HSE06@PBE gives a two-dimensional structure of PtO2 (platinum dioxide) (two stacked monolayers, same orientation, oxygen above deeper-lying oxygen) a valence band maximum below the vacuum level of 8.11 eV.
DFT-PBE gives a sheet of SnBiSbS4 (two layers, turned 180°, S over a deeper S) (remark: doubtful) a valence band maximum below the vacuum level of 5.75 eV.
DFT (LDA) gives a sheet of SnS2 (two layers, turned 180°, S over a deeper S) a valence band maximum below the vacuum level of 6.83 eV.
PBEsol+D3 gives a two-dimensional structure of InS (indium monosulfide) (bilayer, 0° twist, S at the hollow site) a valence band maximum below the vacuum level of 6.24 eV.